According to HSE06 hybrid DFT, Sc6AlSnC2 (Fm-3m) has a mean density of states in a window of roughly ±0.4 eV centred on E_F of 0.270 states/eV per atom. At the optB88-vdW level, NbW3S8 (C2/m) shows a mean density of states in a window of roughly ±0.4 eV centred on E_F of 0.406 states/eV per atom. At the DFT (PBEsol) level, 9R-barium ruthenate (+3.6% shear, axes [1-100] and [11-20]) shows a mean density of states in a window of roughly ±0.4 eV centred on E_F of 0.588 states/eV per atom, a strain-induced change in total energy of 2.894 meV/atom and a shear stress of 1.887 GPa. According to AM05, TaTi5C4Si2 (P3m1) has a mean density of states in a window of roughly ±0.4 eV centred on E_F of 0.308 states/eV per atom. According to DFT (PBEsol), In5NAs4 (Imm2) has a mean density of states in a window of roughly ±0.4 eV centred on E_F of 0.064 states/eV per atom. According to vdW-DF-C09, ordered Zr0.5Ti0.5 (P-3m1) (superlattice with 2/2 periodicity) has a mean density of states in a window of roughly ±0.4 eV centred on E_F of 1.267 states/eV per atom. According to DFT-LDA, ordered TiSe1.5Te0.5 (P-6m2) has a mean density of states in a window of roughly ±0.4 eV centred on E_F of 0.691 states/eV per atom. At the r2SCAN meta-GGA level, Ba2Sr2InGa3Al4 (I4mm) shows a mean density of states in a window of roughly ±0.4 eV centred on E_F of 0.290 states/eV per atom. According to optB88-vdW, Cd2Pd3Si (R-3m) has a mean density of states in a window of roughly ±0.4 eV centred on E_F of 0.296 states/eV per atom. At the OFR2 level, CMo2 (P-3m1) shows a mean density of states in a window of roughly ±0.4 eV centred on E_F of 0.536 states/eV per atom. At the r2SCAN meta-GGA level, B2 ScAl (Pm-3m) shows a mean density of states in a window of roughly ±0.4 eV centred on E_F of 0.440 states/eV per atom. According to HSE06 hybrid DFT, ZrW2AlC2 (P6_3/mmc) (keeping the ZrTa2AlC2 lattice) has a mean density of states in a window of roughly ±0.4 eV centred on E_F of 0.408 states/eV per atom. According to HSE06 hybrid DFT, HfZr3Sb2 (P1) has a mean density of states in a window of roughly ±0.4 eV centred on E_F of 0.510 states/eV per atom and a mixing enthalpy with respect to I4/mmm Zr2Sb and I4/mmm Hf2Sb of -1.757 meV/atom. At the DFT (PBEsol) level, MoW2H3 (Cmcm) shows a mean density of states in a window of roughly ±0.4 eV centred on E_F of 0.401 states/eV per atom, an isotropic shear modulus μ (Hill approximation) of 169.7 GPa, an E_VRH of 429.2 GPa, a highest zone-center phonon frequency of the computed cell of 1072 cm^-1, a mixing enthalpy with respect to P63/mmc WH and P63/mmc MoH of -1.680 meV/atom and a polycrystalline Poisson's ratio ν (Hill average) of 0.264. At the r2SCAN meta-GGA level, Au6TeSe6 (R-3m) shows a mean density of states in a window of roughly ±0.4 eV centred on E_F of 0.413 states/eV per atom. According to HSE06 hybrid DFT, La5Au (P4/mmm) has a mean density of states in a window of roughly ±0.4 eV centred on E_F of 1.242 states/eV per atom. According to HSEsol, HfNi2Si2 (Fmmm) has a mean density of states in a window of roughly ±0.4 eV centred on E_F of 0.351 states/eV per atom. According to PBEsol+D3(BJ), AlIn5As6 (P-31m) has a mean density of states in a window of roughly ±0.4 eV centred on E_F of 0.392 states/eV per atom and a mixing enthalpy with respect to P63/mmc AlAs and P63/mmc InAs of 21.81 meV/atom. At the DFT (PBEsol) level, La2Fe2AlSiC (Cm) shows a mean density of states in a window of roughly ±0.4 eV centred on E_F of 0.569 states/eV per atom, an isotropic shear modulus μ (Hill approximation) of 44.94 GPa, an E_VRH of 113.8 GPa, a highest zone-center phonon frequency of the computed cell of 836.0 cm^-1, a mixing enthalpy with respect to C2/m La2Fe2Al2C and C2/m La2Fe2Si2C of -11.37 meV/atom and a polycrystalline Poisson's ratio ν (Hill average) of 0.267. According to HSE06 hybrid DFT, Gd2YAg2Al (I4mm) has a mean density of states in a window of roughly ±0.4 eV centred on E_F of 0.551 states/eV per atom, a spin polarisation near the Fermi level of 16.47 %, a maximum spin magnetic moment on a single atom of 7.250 μ_B and a mixing enthalpy with respect to P4/mmm Y3Ag2Al and P4/mmm Gd3Ag2Al of 1.122 meV/atom. At the r2SCAN meta-GGA level, ordered YTe0.5Se1.5 (P-4m2) shows a mean density of states in a window of roughly ±0.4 eV centred on E_F of 0.159 states/eV per atom, a highest zone-center phonon frequency of the computed cell of 200.0 cm^-1 and a mixing enthalpy with respect to P4/nmm YTe2 and P4/nmm YSe2 of 10.93 meV/atom. According to HISS, ZrTa2SiC2 (P6_3mc) (keeping the ZrTa2AlC2 lattice) has a mean density of states in a window of roughly ±0.4 eV centred on E_F of 0.298 states/eV per atom. At the DFT (PBEsol) level, ordered Zn0.25Cd0.75O (Pm-3m) shows a mean density of states in a window of roughly ±0.4 eV centred on E_F of 0.216 states/eV per atom. According to WC, Ti4O (Pm-3m) has a mean density of states in a window of roughly ±0.4 eV centred on E_F of 0.918 states/eV per atom. According to PBEsol+D3, ordered InSbTe2.5Se0.5 (Pm) has a mean density of states in a window of roughly ±0.4 eV centred on E_F of 0.235 states/eV per atom. According to r2SCAN meta-GGA, RhAu (P4/mmm) has a mean density of states in a window of roughly ±0.4 eV centred on E_F of 0.989 states/eV per atom, a spin polarisation near the Fermi level of -44.61 %, a maximum spin magnetic moment on a single atom of 1.051 μ_B and an enthalpy of mixing ΔH_mix with respect to pure Fm-3m gold and Fm-3m rhodium of 211.5 meV/atom. At the r2SCAN meta-GGA level, ordered Ta0.25Nb0.75VAl (Pmm2) (+0.5% isotropic strain within the (001) plane) shows a mean density of states in a window of roughly ±0.4 eV centred on E_F of 0.816 states/eV per atom, a strain-induced change in total energy of 0.757 meV/atom and a ⟨σ_∥⟩ (tension positive) of 1.543 GPa. According to DFT-LDA, Sc4CuAgGa6 (Fmm2) has a mean density of states in a window of roughly ±0.4 eV centred on E_F of 0.552 states/eV per atom. According to DFT-LDA, BaZn2AlGe (Fmm2) has a mean density of states in a window of roughly ±0.4 eV centred on E_F of 0.327 states/eV per atom. At the rev-vdW-DF2 level, ordered ReS0.75Se1.25 (P3m1) (keeping the W4S3Se5 lattice) shows a mean density of states in a window of roughly ±0.4 eV centred on E_F of 0.901 states/eV per atom and a maximum spin magnetic moment on a single atom of 0.000 μ_B. According to DFT (PBEsol), Sb6GaP4As3 (R3m) (keeping the In6GaP4As3 lattice) has a mean density of states in a window of roughly ±0.4 eV centred on E_F of 0.509 states/eV per atom. At the HSE06 hybrid DFT level, NbReMo2Se8 (Pmm2) (+1.5% biaxial strain in the (010) plane) shows a mean density of states in a window of roughly ±0.4 eV centred on E_F of 0.271 states/eV per atom.